Simulation summary

## AgInSn₂(110) slab in P4/mmm, tetragonal, thickness t = 9.3 Å
DFT-PBEsol results
work function φ: 4.09 eV

## Pt₂PdAl in Fmmm, orthorhombic, neutral Al antisite on the Pt site (12-fold site), cell size N_atoms = 32
DFT-r2SCAN results
average DOS within approximately ±0.4 eV of the Fermi level: 0.442 states/eV per atom

## LaNiCuAl2 in P4/nmm, (100) surface, 8.4 Å film
DFT-HSE06 results
remark: doubtful: it includes the strain energy of another functional's geometry
surface formation energy: 1.29 J m-2

## PtCuAl₄ in C2/m, monoclinic, neutral Pt antisite on the Al site (next to 1 Cu and 3 Pt), cell size N_atoms = 36
DFT (LDA) results
average DOS within approximately ±0.4 eV of the Fermi level: 0.357 states/eV per atom